[r2SCAN] CaEuAlO4 (calcium europium aluminum oxide) in I4mm, tetragonal: formation energy from the elements = -3.2 eV per atom
[r²SCAN+U] CaMnTc2O6 (calcium manganese technetium oxide) in P21/m, monoclinic: formation energy from the elements = -2.2 eV per atom
[r2SCAN] Ni2CoGaSe4 (nickel cobalt gallium selenide) in Cm, monoclinic: formation energy from the elements = -0.4 eV per atom
[r²SCAN+rVV10] alpha-BaZn2As2: formation energy from the elements = -0.8 eV per atom
[r2SCAN] Ti2SiO5 in I41/amd: formation energy from the elements = -3.1 eV per atom
[r2SCAN] intermetallic Fe4Co5Ga in P63/mmc, hexagonal: formation energy from the elements = -0.1 eV per atom
[HSE06] MgBe2BP3O12 in C2, monoclinic: formation energy from the elements = -2.6 eV per atom
[r²SCAN+U] NiCr2GeO6 in R3, rhombohedral: formation energy from the elements = -2.0 eV per atom
[r2SCAN] NiFeSnS4 (nickel iron tin sulfide) in P2/m, monoclinic: formation energy from the elements = -0.4 eV per atom
[r2SCAN] D03 V3Al: formation energy from the elements = -0.3 eV per atom
[r2SCAN] UTiO4 in C2/c: formation energy from the elements = -3.5 eV per atom
[r2SCAN] cesium thorate (Cs2ThO3) in P63/mcm, hexagonal: formation energy from the elements = -2.6 eV per atom
[r²SCAN+rVV10] NaLiPb2F6 (sodium lithium lead fluoride) in Fm-3m, cubic: formation energy from the elements = -2.7 eV per atom
[PBE] Na4TiO4 in P-1: formation energy from the elements = -2.1 eV per atom
[PBE] intermetallic NiPtAl in C2/m, monoclinic: formation energy from the elements = -0.7 eV per atom
[r2SCAN] Ca2PdPt2Be in P21/m: formation energy from the elements = -0.8 eV per atom